With r2SCAN on HSE06 geometries, we obtain for an interstitial B atom (B(i)) in α-quartz silicon(IV) oxide (charge +2, spin 1/2, about C1 symmetry, nucleus: O with 2 Si at 1.61 to 1.62 Å, 3.14 Å from the atom with the most spin) (remark: this charge is never the stable one) a ¹⁷O NQCC of -5.10 MHz and a local spin population from Voronoi analysis of 0.023 electrons.
Calculations on a vacancy–C defect pair (VAl–CAl) in α-aluminium oxide in R-3c, #167 (charge -1, spin 1/2, about C1 symmetry, nucleus: O with 3 Al at 1.87 to 1.94 Å, with the most spin) with r2SCAN on HSE06 geometries yield a ¹⁷O NQCC of -10.6 MHz and a local spin population from Voronoi analysis of 0.665 electrons.
With r2SCAN on HSE06 geometries, we obtain for Ni on the Hf site (NiHf) in baddeleyite-type hafnium dioxide (charge 0, spin 1, about C1 symmetry, nucleus: O with 1 Ni at 2.18 Å and 2 Hf at 2.21 to 2.25 Å, 2.18 Å from the atom with the most spin) (remark: the ground state is unsure) a ¹⁷O NQCC of -13.4 MHz and a local spin population from Voronoi analysis of 0.889 electrons.
Calculations on a vacancy–W defect pair (VIn–WIn) in indium gallium zinc oxide (InGaZnO4) in P2/m, #10 (Ga and Zn ordered in rows, charge +2, spin 1, on the In site with 6 O at a mean 2.19 Å and the In site with 6 O at a mean 2.19 Å, about C2 symmetry, nucleus: O with 2 Ga at 1.87 to 2.20 Å and 2 Zn at 1.97 Å, 2.94 Å from the atom with the most spin, mean of 2 alike) with r2SCAN on HSE06 geometries (remark: the sign means little, as η is near 1) yield a ¹⁷O NQCC of 2.61 MHz.
Calculations on C on the La site (CLa) in hexagonal lanthanum(III) oxide (charge +3, spin 1, about C1 symmetry, nucleus: O with 1 C at 1.28 Å and 3 La at 2.67 to 3.18 Å, 3.13 Å from the atom with the most spin) with PBEsol on HSE06 geometries (remark: a lower, rearranged state exists; not fully relaxed; the sign means little, as η is near 1) yield a ¹⁷O NQCC of 5.67 MHz.
Calculations on Ga on the In site (GaIn) in bixbyite indium sesquioxide (charge +1, spin 1/2, on the In site with 6 O at a mean 2.18 Å, about C1 symmetry, nucleus: O with 4 In at 2.12 to 2.32 Å, 2.69 Å from the atom with the most spin) with r2SCAN on HSE06 geometries yield a ¹⁷O NQCC of -2.50 MHz and a local spin population from Voronoi analysis of 0.161 electrons.
Calculations on Cu on the Ti site (CuTi) in anatase titanium(IV) oxide (charge +2, spin 5/2, about Cs symmetry, nucleus: O with 1 Cu at 2.01 Å and 2 Ti at 2.08 to 2.16 Å, 2.01 Å from the atom with the most spin, mean of 2 alike) with r2SCAN on HSE06 geometries (remark: a lower, rearranged state exists) yield a ¹⁷O NQCC of -11.3 MHz and a local spin population from Voronoi analysis of 0.971 electrons.
Calculations on Cu on the Zn site (CuZn) in zincite (zinc monoxide) (charge 0, spin 1/2, about Cs symmetry, nucleus: O with 3 Zn at 1.96 to 1.98 Å and 1 Cu at 1.99 Å, 1.99 Å from the atom with the most spin, mean of 2 alike) with PBEsol on HSE06 geometries (remark: not a gapped ground state in this method; its structure isn't quite that of the measured centre; the sign means little, as η is near 1) yield a ¹⁷O NQCC of -0.84 MHz.